First-principles data

Formula, Case, Theory, Remark, Result
pre-reactive complex for the protonolysis reaction CuCl + N2H4 → Cu(NH2NH) + HCl in the gas phase, total electron spin 0, ωB97M-V//ωB97X-D3(BJ), not checked against measurements, 298 K enthalpy referenced to the isolated reactants -156.1 kJ mol⁻¹
the reaction SiI2* → SiI* + I* on Si-terminated NiSi2(111), -, optB88-vdW//rev-vdW-DF2, "the same calculation in rev-vdW-DF2 missed its lab check; no saddle, as the path falls straight to the products; a reactant or product has no intact minimum", "apparent barrier along the proposed path, referenced to the gas-phase reactant -2.14 eV"
surface-bound SiI3CH3 on (10-11)-oriented hexagonal MoSi2 with silicon termination, -, rev-vdW-DF2, this method missed its lab check, ΔE_ads (negative for stable adsorption) -0.72 eV; formation energy w.r.t. CH4(g) + SiH4(g) + HI(g) + H2(g) -2.67 eV
gas-phase reaction ZnMe(SiMe3) → ZnMe + SiMe3, -, a collision-limit estimate on ωB97M-V//PBE0-D3(BJ), not checked against measurements, "log10 k_∞ (s⁻¹), upper bound, 200 °C -13.5; log10 k_∞ (s⁻¹), upper bound, 300 °C -8.0; log10 k_∞ (s⁻¹), upper bound, 400 °C -4.1"
gaseous GeCl3(OMe), name: trichloro(methoxy)germane, PBE0-D3(BJ)//ωB97X-D3(BJ), not checked against measurements, vertical ionization energy 10.90 eV; adiabatic ionization energy 10.10 eV; vertical first electron affinity 0.24 eV; adiabatic electron affinity 1.66 eV; E(neutral) − E(anion) at the anion's equilibrium geometry 3.31 eV
amorphous InGaZnO4 (cooled at 270 K/ps), "O atom (bonded to 1 In and 2 Zn; 3.46 Å from the defect) at an O vacancy (charge 0; the missing O was bonded to 1 In, 1 Ga and 2 Zn; nearest metals Ga at 1.7 Å, In at 1.8 Å, Zn at 2.5 Å, Zn at 2.6 Å and Ga at 3.4 Å)", DFT (r2SCAN), not checked against measurements; a learned potential made the glass; with the core hole its sign may differ, "O 1s XPS binding energy shift (initial-state approximation) referenced to the mean of all O sites in the defect-free film 0.01 eV; ΔE_B(O 1s, initial state) with respect to the same site in the defect-free cell 0.21 eV"
Zr–N bond cleavage in Zr(OH)3-NH2 (a cluster model of an oxidized zirconium nitride surface) by HF in aqueous solution, "1 M etchant, 3 more waters treated explicitly, bond from the metal to the incoming group forms first", DLPNO-CCSD(T)/CBS//B3LYP-D4 plus ωB97M-V/SMD solvation, "this method missed its lab check; the metal has fewer neighbors than in many solids, so may react far more easily than its film; the metal may hold too few waters; ωB97M-V's barriers on metals are below measured ones", "overall free-energy barrier ΔG‡ (25 °C, largest climb from the reactants or any earlier minimum) 52.2 kJ mol⁻¹; per-bond log10 TST rate (rate in s⁻¹) for 1 M etchant at T = 25 °C 3.6"
hydroxylated monoclinic HfO2(-111) with terminal and bridging OH densities of 2.3 and 2.3 nm⁻² respectively, "band of the rock of CH3 bonded to C (mixed with the C-C stretch of CH3 bonded to C; the lower in wavenumber of 2 such; one mode per cell) at the reacting site after the step OH* + EtSH → SEt* + H2O, 1.3 nm² surface cell", DFT (PBEsol), not checked against measurements; the product may have lower forms, IR intensity per cell with the field normal to the surface 0.5 km/mol
CCHCHCHC/Ni(111), -, optB88-vdW//rev-vdW-DF2, the same calculation in rev-vdW-DF2 missed its lab check, energy of formation from CH4(g) and H2(g) 5.12 eV
parallel-stacked heterobilayer of SnSe2 on HfSe2 switched from AbC AbC to AbC BcA by interlayer sliding, "stacking listed bottom to top, anions in uppercase, layers strained to a common in-plane lattice constant", optB86b-vdW, not checked against measurements; sensitive to the choice of valence shells, interlayer binding energy (in AbC AbC stacking) 21.50 meV/Å²; sliding barrier (out of AbC AbC stacking) 26.04 meV per unit cell; sliding barrier per area (out of AbC AbC stacking) 2.108 meV/Å²; sliding barrier (out of AbC BcA stacking) 6.47 meV per unit cell; peak interlayer shear stress (out of AbC AbC stacking) 401 MPa
(10-10) 180° domain wall in wurtzite BN, zigzag IDB*, DFT (r2SCAN), not checked against measurements, domain wall formation energy per unit area 812.7 mJ/m²; polarisation difference between the two domains separated by the wall 425.5 μC/cm²
the aqueous cleavage of the B-N bond of B(OH)2-NHB(NH2)2 (a cluster model of boron nitride) by H3PO4, "3 further explicit waters, etchant at 1 mol/L, associative path", ωB97M-V/C-PCM//B3LYP-D4, this method missed its lab check, Gibbs free energy change from the separated reactants to the product complex at 25 °C -29.7 kJ mol⁻¹
single W adatom on the Ru(10-10) surface, -, DFT (PBEsol), -, "adatom–Ru bond length (shortest) at the lowest-barrier diffusion transition state 2.27 angstrom; perpendicular height at the transition state for the most favourable hop, referenced to the clean surface's highest atom 1.37 angstrom; net atomic charge from Bader analysis at the saddle of the easiest hop 0.45 e; adatom spin moment magnitude (Hirshfeld) at the lowest-barrier hopping saddle point 0.00 Bohr magnetons"
amorphous InZnO_x (In/Zn = 1/3), "Zn atom (bonded to 4 O; 3.01 Å from the defect) at an O vacancy holding one H (charge +1; as H on metal; the missing O was bonded to 2 In and 2 Zn; nearest metals Zn at 1.8 Å, In at 2.2 Å, In at 2.4 Å, Zn at 2.6 Å and Zn at 3.0 Å)", HSE06 on r²SCAN geometries, "such values missed their lab check; a learned potential made the glass; the sign means little, as η is near 1", ⁶⁷Zn quadrupole coupling C_Q (eQV_zz/h) -15.1 MHz
Pt(PF3)* fragmentation yielding Pt* and PF3* on PtSi(011) with Si as the terminating layer (crystal axes b < a < c), -, optB88-vdW//rev-vdW-DF2, this method puts whole depositions too far uphill, reaction energy at infinite separation of the adsorbed species 1.40 eV
amorphous SiO2 with 4.1 OH per nm², "trimethoxy(propyl)silane adsorbed, 1.45 nm² cell", optB88-vdW//r²SCAN+rVV10, not checked against measurements; one patch of a glass that a learned potential made; the slab has a lower form, non-dissociative adsorption energy (negative if bound) -1.70 eV